{"compound": "amorphous Si86La14 oxynitride with 62% N", "method": "r2SCAN+U with HSE06's shift", "remark": "a learned potential made the glass", "calculated Tauc-plot optical bandgap [eV]": 4.427, "optical constant n at 633 nm": 1.936}
{"compound": "Si₀.₆₆La₀.₂₄Sr₀.₁O₁.₇₈ glass", "method": "r2SCAN+U with HSE06's shift", "remark": "a learned potential made the glass", "calculated Tauc-plot optical bandgap [eV]": 6.360, "optical constant n at 633 nm": 1.669}
{"compound": "amorphous Al74La19Si7 oxide", "method": "r2SCAN+U with HSE06's shift", "remark": "a learned potential made the glass", "calculated Tauc-plot optical bandgap [eV]": 6.046, "optical constant n at 633 nm": 1.752}
{"compound": "Si₀.₆La₀.₂₆Al₀.₁₄O₁.₈ glass", "method": "r2SCAN+U with HSE06's shift", "remark": "a learned potential made the glass", "calculated Tauc-plot optical bandgap [eV]": 6.540, "optical constant n at 633 nm": 1.672}
{"compound": "Ge₃₈Sb₂₈Te₃₄ glass", "method": "r2SCAN with HSE06's shift", "remark": "a learned potential made the glass; this method failed a lab check: Tauc gap, between like materials", "calculated Tauc-plot optical bandgap [eV]": 0.340}
{"compound": "Ge₂₇Sb₃₄Se₃₉ glass", "method": "r2SCAN with HSE06's shift", "remark": "a learned potential made the glass; this method failed a lab check: Tauc gap, between like materials", "calculated Tauc-plot optical bandgap [eV]": 0.593}
{"compound": "Ga₁₄Se₆₄Te₂₂ glass", "method": "r2SCAN with HSE06's shift", "calculated Tauc-plot optical bandgap [eV]": 1.180, "optical constant n at 1550 nm": 3.013}
{"compound": "Si₀.₆₇La₀.₂₃Al₀.₁OxNy glass (N/(N+O) = 0.29)", "method": "r2SCAN+U with HSE06's shift", "remark": "a learned potential made the glass", "calculated Tauc-plot optical bandgap [eV]": 4.920, "optical constant n at 633 nm": 1.814}